compound	system	theory	remark	result
amorphous InGaZnO4	Ga atom (neighbours O at 1.84, 1.84 and 1.90 Å; nearest metal Zn at 3.03 Å; 1.73 Å from the defect) with the most spin in its sphere at an O vacancy (charge +1; the missing O was bonded to 1 Ga and 2 Zn; nearest metals Ga at 1.7 Å, Zn at 2.1 Å, Zn at 2.4 Å, Ga at 3.2 Å and Ga at 3.4 Å)	DFT (r2SCAN)	a learned potential made the glass; it may ionize in a larger cell; this form is never the stable one in HSE06	spin-up minus spin-down s-electron count in the atomic PAW sphere 0.104 electrons; spin-up minus spin-down p occupancy of the atom's PAW sphere 0.095 electrons; d contribution to the atomic spin moment inside the PAW sphere 0.005 electrons
amorphous In-Zn oxide (In:Zn = 1:2)	In atom (neighbours O at 2.12, 2.17, 2.18, 2.19 and 2.20 Å; nearest metal Zn at 2.87 Å; 2.19 Å from the defect) at an O vacancy (charge +1; the missing O was bonded to 3 In and 2 Zn; nearest metals Zn at 1.8 Å, In at 2.2 Å, In at 2.4 Å, Zn at 2.5 Å and In at 2.7 Å)	LAK on r²SCAN geometries	a learned potential made the glass; it may ionize in a larger cell; this form is never the stable one in HSE06	spin-up minus spin-down s-electron count in the atomic PAW sphere 0.034 electrons; spin-up minus spin-down p occupancy of the atom's PAW sphere 0.036 electrons; d contribution to the atomic spin moment inside the PAW sphere 0.010 electrons
gallium zinc oxide (amorphous, 1 Ga per 2 Zn)	Zn atom (neighbours O at 1.93, 1.95, 1.98 and 2.16 Å; H at 1.85 Å; nearest metal Zn at 2.77 Å; 1.85 Å from the defect) at interstitial H (charge 0; as H on metal; nearest metals Zn at 1.9 Å, Zn at 1.9 Å, Zn at 2.8 Å, Ga at 2.9 Å and Ga at 3.4 Å)	DFT (r2SCAN)	a learned potential made the glass; the structure isn't a minimum in HSE06; this form is never the stable one in HSE06	spin-up minus spin-down s-electron count in the atomic PAW sphere -0.010 electrons; spin-up minus spin-down p occupancy of the atom's PAW sphere 0.004 electrons; d contribution to the atomic spin moment inside the PAW sphere 0.056 electrons
amorphous 1:4:1 indium-gallium-zinc oxide	O atom (neighbours Ga at 1.90 Å (which has 4 O), Ga at 1.91 Å (4 O), In at 2.25 Å (4 O), Zn at 2.48 Å (5 O); 3.08 Å from the defect) at an O vacancy (charge +1; the missing O was bonded to 1 In and 1 Ga; nearest metals Ga at 1.9 Å, In at 1.9 Å, Ga at 2.7 Å, Zn at 3.0 Å and Ga at 3.6 Å)	LAK on r²SCAN geometries	a learned potential made the glass; this form is never the stable one in HSE06	spin-up minus spin-down s-electron count in the atomic PAW sphere 0.007 electrons; spin-up minus spin-down p occupancy of the atom's PAW sphere 0.068 electrons
amorphous 1:1:2 indium-gallium-zinc oxide	O atom (neighbours Zn at 1.90 Å (which has 4 O), Zn at 1.94 Å (4 O), Zn at 2.06 Å (4 O), In at 2.28 Å (4 O); 3.19 Å from the defect) at an O vacancy holding one H (charge 0; as H on metal; the missing O was bonded to 1 In and 2 Zn; nearest metals In at 1.6 Å, Zn at 2.2 Å, Zn at 2.4 Å, Zn at 3.1 Å and Ga at 3.4 Å)	LAK on r²SCAN geometries	a learned potential made the glass; it may ionize in a larger cell; this form is never the stable one in HSE06	spin-up minus spin-down s-electron count in the atomic PAW sphere 0.007 electrons; spin-up minus spin-down p occupancy of the atom's PAW sphere 0.078 electrons
gallium zinc oxide (amorphous, 1 Ga per 1 Zn)	O atom (neighbours Ga at 1.92 Å (which has 4 O), Ga at 1.95 Å (4 O), Zn at 2.03 Å (4 O), Zn at 2.10 Å (4 O); 3.13 Å from the defect) at an O vacancy (charge +1; the missing O was bonded to 2 Ga and 1 Zn; nearest metals Ga at 1.8 Å, Zn at 2.0 Å, Ga at 2.7 Å, Ga at 3.5 Å and Ga at 3.6 Å)	HSE06 on r²SCAN geometries	a learned potential made the glass; this form is never the stable one in HSE06	spin-up minus spin-down s-electron count in the atomic PAW sphere 0.004 electrons; spin-up minus spin-down p occupancy of the atom's PAW sphere 0.044 electrons
amorphous 5:1:3 indium-gallium-zinc oxide	O atom (neighbours Zn at 2.03 Å (which has 4 O), Zn at 2.06 Å (4 O), In at 2.24 Å (5 O), In at 2.26 Å (5 O); 2.94 Å from the defect) at an O vacancy (charge +1; the missing O was bonded to 4 In; nearest metals In at 2.0 Å, In at 2.0 Å, In at 2.3 Å, In at 3.6 Å and In at 3.7 Å)	HSE06 on r²SCAN geometries	a learned potential made the glass; it may ionize in a larger cell; this form is never the stable one in HSE06	spin-up minus spin-down s-electron count in the atomic PAW sphere 0.004 electrons; spin-up minus spin-down p occupancy of the atom's PAW sphere 0.034 electrons
indium zinc oxide (amorphous, 5 In per 1 Zn)	In atom (neighbours O at 2.11, 2.19, 2.19, 2.25, 2.30 and 2.44 Å; nearest metal In at 3.38 Å; 4.67 Å from the defect) at an O vacancy (charge +1; the missing O was bonded to 3 In; nearest metals In at 2.0 Å, In at 2.0 Å, In at 2.3 Å, Zn at 3.4 Å and Zn at 3.5 Å)	LAK on r²SCAN geometries	a learned potential made the glass; it may ionize in a larger cell; this form is never the stable one in HSE06	spin-up minus spin-down s-electron count in the atomic PAW sphere 0.003 electrons; spin-up minus spin-down p occupancy of the atom's PAW sphere 0.001 electrons; d contribution to the atomic spin moment inside the PAW sphere 0.000 electrons
amorphous In-Ga-Zn oxide (In:Ga:Zn = 1:3:6)	Zn atom (neighbours O at 2.00, 2.02 and 2.06 Å; nearest metal Zn at 2.72 Å; 2.1 Å from the defect) at an O vacancy (charge +1; the missing O was bonded to 1 Ga and 3 Zn; nearest metals Zn at 1.8 Å, Zn at 2.1 Å, Zn at 2.3 Å, Ga at 2.7 Å and Zn at 2.9 Å)	DFT (r2SCAN)	a learned potential made the glass; this form is never the stable one in HSE06	spin-up minus spin-down s-electron count in the atomic PAW sphere 0.069 electrons; spin-up minus spin-down p occupancy of the atom's PAW sphere 0.059 electrons; d contribution to the atomic spin moment inside the PAW sphere 0.002 electrons
indium zinc oxide (amorphous, 1 In per 1 Zn)	H atom (neighbours Zn at 1.71 Å (which has 4 O), In at 2.09 Å (5 O); nearest O at 2.23 and 2.47 Å) with the most spin in its sphere at interstitial H (charge 0; as H on metal; nearest metals Zn at 1.7 Å, In at 2.1 Å, Zn at 2.4 Å, Zn at 2.9 Å and In at 3.0 Å)	DFT (r2SCAN)	a learned potential made the glass; the structure isn't a minimum in HSE06; this form is never the stable one in HSE06	spin-up minus spin-down s-electron count in the atomic PAW sphere 0.191 electrons
indium gallium oxide (amorphous, 1 In per 2 Ga)	O atom (neighbours Ga at 1.86 Å (which has 4 O), Ga at 1.86 Å (3 O), Ga at 1.95 Å (5 O); 2.84 Å from the defect) at an O vacancy (charge +1; the missing O was bonded to 3 Ga; nearest metals Ga at 1.9 Å, Ga at 2.0 Å, Ga at 2.5 Å, In at 3.2 Å and Ga at 3.3 Å)	LAK on r²SCAN geometries	a learned potential made the glass; it may ionize in a larger cell; this form is never the stable one in HSE06	spin-up minus spin-down s-electron count in the atomic PAW sphere 0.007 electrons; spin-up minus spin-down p occupancy of the atom's PAW sphere 0.039 electrons
amorphous In-Ga-Zn oxide (In:Ga:Zn = 3:1:2)	Zn atom (neighbours O at 1.97, 1.99, 2.00 and 2.25 Å; H at 1.75 Å; nearest metal Zn at 2.89 Å; 1.75 Å from the defect) at interstitial H (charge 0; as H on metal; nearest metals Zn at 1.7 Å, Zn at 1.9 Å, In at 2.7 Å, Ga at 3.1 Å and In at 3.3 Å)	DFT (r2SCAN)	a learned potential made the glass; the structure isn't a minimum in HSE06; this form is never the stable one in HSE06	spin-up minus spin-down s-electron count in the atomic PAW sphere -0.003 electrons; spin-up minus spin-down p occupancy of the atom's PAW sphere 0.008 electrons; d contribution to the atomic spin moment inside the PAW sphere 0.054 electrons
amorphous 4:2:3 indium-gallium-zinc oxide	In atom (neighbours O at 2.10, 2.11, 2.13, 2.24 and 2.25 Å; nearest metal Zn at 3.06 Å; 2.46 Å from the defect) at an O vacancy (charge +1; the missing O was bonded to 1 In, 1 Ga and 1 Zn; nearest metals Ga at 1.9 Å, Zn at 2.4 Å, In at 2.5 Å, Zn at 2.9 Å and In at 3.5 Å)	DFT (r2SCAN)	a learned potential made the glass; it may ionize in a larger cell; this form is never the stable one in HSE06	spin-up minus spin-down s-electron count in the atomic PAW sphere 0.004 electrons; spin-up minus spin-down p occupancy of the atom's PAW sphere 0.002 electrons; d contribution to the atomic spin moment inside the PAW sphere 0.002 electrons
amorphous 2:1:2 indium-gallium-zinc oxide	O atom (neighbours Ga at 1.85 Å (which has 3 O), Zn at 2.13 Å (5 O), Zn at 2.14 Å (5 O), In at 2.26 Å (5 O); 2.87 Å from the defect) at an O vacancy (charge +1; the missing O was bonded to 2 In, 1 Ga and 1 Zn; nearest metals Ga at 1.8 Å, Zn at 1.9 Å, In at 2.7 Å, In at 2.7 Å and Zn at 3.3 Å)	LAK on r²SCAN geometries	a learned potential made the glass; this form is never the stable one in HSE06	spin-up minus spin-down s-electron count in the atomic PAW sphere 0.004 electrons; spin-up minus spin-down p occupancy of the atom's PAW sphere 0.048 electrons
indium gallium oxide (amorphous, 1 In per 1 Ga)	O atom (neighbours Ga at 1.84 Å (which has 4 O), In at 2.12 Å (5 O), In at 2.20 Å (5 O); 2.53 Å from the defect) at an O vacancy (charge +1; the missing O was bonded to 2 In and 1 Ga; nearest metals In at 1.9 Å, In at 2.0 Å, Ga at 2.3 Å, Ga at 3.6 Å and Ga at 3.6 Å)	LAK on r²SCAN geometries	a learned potential made the glass; this form is never the stable one in HSE06	spin-up minus spin-down s-electron count in the atomic PAW sphere 0.006 electrons; spin-up minus spin-down p occupancy of the atom's PAW sphere 0.043 electrons
amorphous Ga2O3 (a-Ga2O3)	H atom (neighbours Ga at 1.69 Å (which has 4 O), Ga at 1.72 Å (3 O); nearest O at 2.54 and 2.59 Å) at an O vacancy holding one H (charge 0; as H on metal; the missing O was bonded to 3 Ga; nearest metals Ga at 1.6 Å, Ga at 2.0 Å, Ga at 2.1 Å, Ga at 3.3 Å and Ga at 3.4 Å)	DFT (r2SCAN)	a learned potential made the glass; this form is never the stable one in HSE06	spin-up minus spin-down s-electron count in the atomic PAW sphere 0.027 electrons
gallium zinc oxide (amorphous, 1 Ga per 5 Zn)	Zn atom (neighbours O at 1.82, 1.87 and 2.02 Å; nearest metal Ga at 2.86 Å; 2.08 Å from the defect) at an O vacancy holding one H (charge 0; as H on metal; the missing O was bonded to 1 Ga and 3 Zn; nearest metals Ga at 1.7 Å, Zn at 2.1 Å, Zn at 2.1 Å, Zn at 2.5 Å and Ga at 3.2 Å)	HSE06 on r²SCAN geometries	a learned potential made the glass; this form is never the stable one in HSE06	spin-up minus spin-down s-electron count in the atomic PAW sphere -0.001 electrons; spin-up minus spin-down p occupancy of the atom's PAW sphere 0.010 electrons; d contribution to the atomic spin moment inside the PAW sphere 0.012 electrons
indium zinc oxide (amorphous, 1 In per 5 Zn)	Zn atom (neighbours O at 1.95, 2.02, 2.02 and 2.11 Å; H at 1.69 Å; nearest metal Zn at 2.95 Å; 1.69 Å from the defect) at interstitial H (charge 0; as H on metal; nearest metals Zn at 1.7 Å, Zn at 1.7 Å, Zn at 2.4 Å, Zn at 2.7 Å and Zn at 2.8 Å)	HSE06 on r²SCAN geometries	a learned potential made the glass; this form is never the stable one in HSE06	spin-up minus spin-down s-electron count in the atomic PAW sphere -0.010 electrons; spin-up minus spin-down p occupancy of the atom's PAW sphere -0.004 electrons; d contribution to the atomic spin moment inside the PAW sphere 0.092 electrons
gallium zinc oxide (amorphous, 5 Ga per 1 Zn)	Ga atom (neighbours O at 1.83, 1.84 and 1.92 Å; H at 1.55 Å; nearest metal Ga at 3.03 Å; 1.55 Å from the defect) at an O vacancy holding one H (charge 0; as H on metal; the missing O was bonded to 3 Ga; nearest metals Ga at 1.9 Å, Ga at 1.9 Å, Ga at 2.0 Å, Ga at 3.6 Å and Zn at 3.7 Å)	DFT (r2SCAN)	a learned potential made the glass; this form is never the stable one in HSE06	spin-up minus spin-down s-electron count in the atomic PAW sphere 0.010 electrons; spin-up minus spin-down p occupancy of the atom's PAW sphere 0.014 electrons; d contribution to the atomic spin moment inside the PAW sphere 0.007 electrons
indium zinc oxide (amorphous, 1 In per 3 Zn)	O atom (neighbours Zn at 1.93 Å (which has 4 O), Zn at 1.96 Å (3 O), Zn at 1.98 Å (4 O), In at 2.18 Å (5 O); 2.78 Å from the defect) at interstitial H (charge 0; as H on metal; nearest metals Zn at 1.6 Å, Zn at 1.7 Å, Zn at 2.8 Å, In at 2.9 Å and Zn at 3.4 Å)	LAK on r²SCAN geometries	a learned potential made the glass; the structure isn't a minimum in HSE06; this form is never the stable one in HSE06	spin-up minus spin-down s-electron count in the atomic PAW sphere 0.003 electrons; spin-up minus spin-down p occupancy of the atom's PAW sphere 0.089 electrons
gallium zinc oxide (amorphous, 2 Ga per 1 Zn)	O atom (neighbours Ga at 1.82 Å (which has 3 O), Ga at 1.90 Å (4 O), Ga at 1.96 Å (5 O); 2.89 Å from the defect) at an O vacancy (charge +1; the missing O was bonded to 2 Ga and 1 Zn; nearest metals Ga at 1.9 Å, Zn at 2.0 Å, Ga at 2.2 Å, Ga at 3.2 Å and Ga at 3.5 Å)	HSE06 on r²SCAN geometries	a learned potential made the glass; this form is never the stable one in HSE06	spin-up minus spin-down s-electron count in the atomic PAW sphere 0.008 electrons; spin-up minus spin-down p occupancy of the atom's PAW sphere 0.069 electrons
amorphous In-Ga-Zn oxide (In:Ga:Zn = 1:2:1)	O atom (neighbours Ga at 1.87 Å (which has 4 O), Ga at 1.93 Å (3 O), Zn at 1.96 Å (4 O), In at 2.64 Å (5 O); 2.91 Å from the defect) at an O vacancy (charge +1; the missing O was bonded to 1 In and 2 Ga; nearest metals Ga at 1.8 Å, Ga at 2.3 Å, In at 3.3 Å, In at 3.3 Å and Ga at 3.5 Å)	HSE06 on r²SCAN geometries	a learned potential made the glass; this form is never the stable one in HSE06	spin-up minus spin-down s-electron count in the atomic PAW sphere 0.009 electrons; spin-up minus spin-down p occupancy of the atom's PAW sphere 0.050 electrons
amorphous 5:1:6 indium-gallium-zinc oxide	Zn atom (neighbours O at 1.95, 1.98 and 2.08 Å; nearest metal Zn at 2.77 Å; 1.77 Å from the defect) with the most spin in its sphere at an O vacancy (charge +1; the missing O was bonded to 1 In, 1 Ga and 2 Zn; nearest metals Zn at 1.8 Å, Zn at 1.8 Å, In at 2.6 Å, Ga at 2.9 Å and Zn at 3.5 Å)	HSE06 on r²SCAN geometries	a learned potential made the glass; it may ionize in a larger cell; this form is never the stable one in HSE06	spin-up minus spin-down s-electron count in the atomic PAW sphere 0.061 electrons; spin-up minus spin-down p occupancy of the atom's PAW sphere 0.050 electrons; d contribution to the atomic spin moment inside the PAW sphere 0.005 electrons
amorphous 2:3:1 indium-gallium-zinc oxide	Ga atom (neighbours O at 1.81, 1.81, 1.86 and 1.88 Å; nearest metal Zn at 3.15 Å; 4.67 Å from the defect) at an O vacancy (charge +1; the missing O was bonded to 2 Ga and 1 Zn; nearest metals Ga at 1.8 Å, Ga at 1.8 Å, Zn at 2.7 Å, Ga at 3.5 Å and Zn at 3.5 Å)	HSE06 on r²SCAN geometries	a learned potential made the glass; this form is never the stable one in HSE06	spin-up minus spin-down s-electron count in the atomic PAW sphere 0.002 electrons; spin-up minus spin-down p occupancy of the atom's PAW sphere 0.003 electrons; d contribution to the atomic spin moment inside the PAW sphere 0.001 electrons